Calculations on LiPbP (P42/mmc) with GGA-PBEsol yield a c33 of 49.22 GPa and a c44 of 4.32 GPa.

With GGA-PBE, we obtain for monoclinic La4O4SSe (P2/m) a hole conductivity effective mass (directional harmonic mean) of 1.276 m0.

Calculations on monoclinic VCrSe2 (C2/m) (ε = +2.4% along [010], all other strain components zero) with GGA-PBE yield a DOS near EF (about ±0.4 eV) of 0.622 states/eV per atom, a maximum atom-resolved spin moment of 3.451 μB, an E_strained − E_unstrained of 3.609 meV atom⁻¹ and a stress along the uniaxial loading direction (positive for tension) of 2.829 GPa.

With revPBE, we obtain for cubic Ti6GaPb (Pm-3) a DOS near EF (about ±0.2 eV) of 1.434 states/eV per atom, a degree of spin polarisation around EF of 6.18 % and a maximum atom-resolved spin moment of 0.046 μB.

Calculations on tetragonal germanium dioxide with rigid-ion Morse (force field) yield a relative energy E_rel (reference: Pbcn structure) of -42.78 meV atom⁻¹.

Calculations on a 2D form of Mo2SSe3 with RPBE (remark: doubtful) yield an electron affinity χ of 3.79 eV.

With PBE+U, we obtain for orthorhombic Rb2NiSi2O6 (C2221) a V/N of 15.8 Å³ per atom.

Calculations on Sr2ZnOsO6 (P4/mmm) with GGA-PBE yield a crystal density of 6.697 g cm⁻³, a mean nearest-neighbour (NN) spacing of 2.108 Å, a lattice constant a of 5.798 Å, a lattice constant c of 3.885 Å and a Zn-site bond length averaged over the 6 nearest neighbours of 2.101 Å.

With vdW-DF-C09, we obtain for SnSiO4 (Pmn21) a V/N of 10.1 Å³ per atom.

With MACE-MPA-0 (machine-learned potential), we obtain for monoclinic InAl5N6 (Cm) a formation energy of -1.17 eV atom⁻¹.

With DFT-LDA, we obtain for orthorhombic SnGeN2 (Ima2) (under biaxial strain of -2.25% in the (001) plane, other dimensions fixed) a calculated VBM–CBM gap of 0.60 eV.

With PET-OMAD-S (machine-learned potential), we obtain for cubic strontium hafnate (Pm-3m) a bulk modulus K of 168 GPa.